crystal	symmetry	method	energy relative to the composition-weighted average of InTaO4 and InNbO4 in their P2/c forms [meV per atom]
ordered InTa0.5Nb0.5O4	P2	TM	0.034